r2SCAN gives Ba2AgAu (Pmc21) a Drude plasma energy ħΩ_p of 2.57 eV, an rms Fermi velocity ⟨v_F²⟩^(1/2) of 3.75 ×10⁵ m/s, a figure of merit ρ0λ of 29.8 ×10⁻¹⁶ Ω m², a lowest free-carrier plasma energy of 2.40 eV, a plasma frequency along the direction where it is highest of 2.79 eV and a resistivity scaling figure of merit ρλ for the best axis of 25.9 ×10⁻¹⁶ Ω m².

r2SCAN gives tetragonal La₄Sn₂N (I4/mmm, tetragonal) an ε′(633 nm) of 5.9 and an absorptive part ε2 of the complex permittivity for 633 nm light of 12.

r2SCAN+U+rVV10 gives LiFe2I2Br6 (P-1) a VB1–VB2 splitting in the spin channel of the VBM of 0.25 eV.

r2SCAN gives La2Rh4PdGe3 (P-4m2) an ε′(633 nm) of -2.2 and an absorptive part ε2 of the complex permittivity for 633 nm light of 20.